Simulation summary

When a surface Ga atom (bonded to 4 O, and to F of the adsorbate; 1.1 Å below the adsorbate-free surface's top heavy atom) beside the adsorbed product of the step O-H* + O-MoF5* → (O)2MoF4* + HF (earlier: MoF6 binds at O-H and loses F as HF) on a-InGaZnO4 functionalized with OH at 6.9 groups/nm² (surface concentration Γ = 0.86 nm⁻²) is calculated with PBEsol ΔSCF on r²SCAN+rVV10 geometries (remark: its lab check passed, but had no case like this; one small patch, and a learned potential made the glass; the surface is metastable, as it has a lower form; the product may have lower forms), the core-level Ga 2p3/2 binding-energy shift (relative to the substrate's own line) is 0.80 eV.
When a Ga atom (in C2H6Ga; bonded to 2 C, and to 2 O of the surface) of the adsorbed product of the step O-H* + GaMe3 → O-GaMe2* + CH4 on hydroxylated monoclinic ZrO2(-111), with 4.5 bridging OH per nm² (coverage 0.75 per nm²) is calculated with r²SCAN ΔSCF on r²SCAN+rVV10 geometries (remark: not checked against measurements; the product may have lower forms), the core-level Ga 2p3/2 binding-energy shift (relative to Ga bonded to 3 C in gaseous GaMe3) is -1.86 eV, the initial-state part of the Ga 2p3/2 shift (relative to Ga bonded to 3 C in gaseous GaMe3) is -0.63 eV and the final-state (screening) part of the Ga 2p3/2 shift (relative to Ga bonded to 3 C in gaseous GaMe3) is -1.23 eV.
When a surface Ga atom (bonded to 3 As, and to N of the adsorbate; 0.4 Å below the adsorbate-free surface's top heavy atom) beside intact adsorbed HNMe2 on bare GaAs(110) (coverage 0.74 per nm²) is calculated with HSE06 ΔSCF on r²SCAN+rVV10 geometries (remark: its lab check passed, but had no case like this), the core-level Ga 2p3/2 binding-energy shift (relative to the substrate's own line) is 0.07 eV.
When a surface Ga atom (bonded to 3 N, and to Cl of the adsorbate; 0.1 Å below the adsorbate-free surface's top heavy atom; Ga-N 1.88 to 1.97 Å, Ga-adsorbate Cl 2.52 Å) beside intact adsorbed Si2Cl6 on bare GaN(10-10) (coverage 1.01 per nm²) is calculated with HSE06 ΔSCF on r²SCAN+rVV10 geometries (remark: its lab check passed, but had no case like this; partly dissociated, with a bond stretched by over 18%; at best metastable, as a reacted form is lower), the core-level Ga 2p3/2 binding-energy shift (relative to the substrate's own line) is 1.49 eV.
When a surface Ga atom (bonded to H and 3 O; 0.1 Å above the adsorbate-free surface's top heavy atom) beside reacted Si2H6 (split into H5Si2 (on O) and H (on Ga)) on bare β-Ga2O3(010) (coverage 0.73 per nm²) is calculated with HSE06 ΔSCF on r²SCAN+rVV10 geometries (remark: its lab check passed, but had no case like this; the surface is metastable, as it has a lower form; other products may be lower), the core-level Ga 2p3/2 binding-energy shift (relative to the substrate's own line) is 0.07 eV.
When a surface Ga atom (bonded to 3 As, and to Cl of the adsorbate; 0.6 Å below the adsorbate-free surface's top heavy atom) beside intact adsorbed HfCl4 on clean In0.5Ga0.5As(110) (surface concentration Γ = 0.69 nm⁻²) is calculated with r²SCAN ΔSCF on r²SCAN+rVV10 geometries (remark: its lab check passed, but had no case like this; the alloy is an ordered stand-in), the core-level Ga 2p3/2 binding-energy shift (relative to the substrate's own line) is 0.05 eV, the initial-state part of the Ga 2p3/2 shift (relative to the substrate's own line) is -0.17 eV and the final-state (screening) part of the Ga 2p3/2 shift (relative to the substrate's own line) is 0.22 eV.